Calculated properties

compound & theory & remark & result & measured \\
\hline
bilayer YPS4 & r2SCAN+rVV10 & this method failed a lab check: work of separation & work of separation 0.219 J m⁻² & - \\
monoclinic Pt3Si (10-1) grown on orthorhombic P (010) & r2SCAN+rVV10 & - & minimum interfacial distance 2.26 Å; interface dipole 0.767 eV & - \\
amorphous B0.8Sr0.2O1.4 on top of 4H-SiC & dielectric-dependent PBE0 & a learned potential made the glass & calculated gate dielectric bandgap 8.38 eV & - \\
bcc Ta (110) grown on orthorhombic BaZnOS (010) & r2SCAN+rVV10 & - & minimum interfacial distance 2.42 Å; interface dipole 1.66 eV & - \\
CaFe2O4-type SrY2O4 (100) grown on hexagonal WSe2 (0001) & r2SCAN+rVV10 & - & work of separation 0.390 J m⁻²; minimum interfacial distance 3.24 Å; interface dipole -0.369 eV & - \\
cubic SrO (100)/cubic Sc4C3 (100) heterointerface & r2SCAN+rVV10 with HSE06 band edges & - & valence band step from Sc4C3 to SrO -3.25 eV; conduction band step from Sc4C3 to SrO 0.560 eV & - \\
Pnma PtSi(011) on P3121 B2O3(01-11) & r2SCAN+rVV10 with HSE06 band edges & this method failed a lab check: a barrier's change between two metals on one substrate & E_c − E_F at the interface 2.94 eV; E_F − E_v at the interface 5.57 eV & - \\
trigonal Ti2O (0001) grown on rhombohedral Ca2AsI (0001) & r2SCAN+rVV10 & this method failed a lab check: work of separation & work of separation 0.914 J m⁻² & - \\
orthorhombic VB (010) grown on tetragonal BaTiO3 (100) & r2SCAN+rVV10 & this method failed a lab check: work of separation & work of separation 3.30 J m⁻² & - \\
tetragonal HgCdTe2 (100) [zincblende (110)] grown on fluorite CaF2 (110) & r2SCAN+rVV10 & - & work of separation 0.245 J m⁻²; minimum interfacial distance 2.20 Å; interface dipole 1.33 eV & - \\
cubic BeS (110) grown on monoclinic ZnV2O6 (201) & r2SCAN+rVV10 & - & work of separation 0.922 J m⁻²; minimum interfacial distance 1.56 Å; interface dipole -0.897 eV & - \\
bcc Nb (110) grown on orthorhombic Si2N2O (110) & r2SCAN+rVV10 & this method failed a lab check: work of separation & work of separation 2.68 J m⁻² & - \\
cubic ScPtSb (110) grown on tetragonal SnO2 (110) & r2SCAN+rVV10 & - & work of separation 1.53 J m⁻²; minimum interfacial distance 2.07 Å; interface dipole -1.49 eV & - \\
tetragonal MoO2 (101) grown on cubic ZnSe (110) & r2SCAN+rVV10 & - & minimum interfacial distance 1.91 Å; interface dipole -0.791 eV & - \\
Au on InAs(110) & r2SCAN with HSE06 band edges & this method failed a lab check: a barrier's change between two contacts on one III–V crystal; this method failed a lab check: a barrier's change between two nitrides or other such compounds on Si or Ge & E_c − E_F at the interface -0.247 eV; E_F − E_v at the interface 0.496 eV & Au on InAs: Schottky barrier for holes 0.47 eV (interface Fermi level above valence band maximum) \\
tetragonal W5Si3 (101) grown on trigonal SiO2 (10-10), fit 3 & r2SCAN+rVV10 & - & minimum interfacial distance 1.86 Å & - \\